Simulation summary

1. NbMo (100) surface (space group #65), 8.1 Å film: PBE avg. NN distance r<sub>NN</sub> 2.685 angstrom, z<sub>max</sub> − z<sub>min</sub> of the slab's atomic positions 6.340 angstrom, minimum interatomic distance 2.624 angstrom
2. MgHg<sub>2</sub> (001) surface (space group #139), 8.8 Å film: PBEsol avg. NN distance r<sub>NN</sub> 3.001 angstrom, z<sub>max</sub> − z<sub>min</sub> of the slab's atomic positions 7.508 angstrom, minimum interatomic distance 2.992 angstrom
3. PdNi, (100) thin film, about 13 Å thick ({111} on the underlying cubic axes), with Au for the outermost Pd: PBEsol avg. NN distance r<sub>NN</sub> 2.509 angstrom, thickness between the outermost atoms 11.05 angstrom, nearest-neighbor distance between a substituted site and the rest of the film 2.592 angstrom
4. LiRh<sub>2</sub>As (110) surface (space group #225), 4.1 Å film: r2SCAN avg. NN distance r<sub>NN</sub> 2.525 angstrom, z<sub>max</sub> − z<sub>min</sub> of the slab's atomic positions 3.396 angstrom, minimum interatomic distance 2.455 angstrom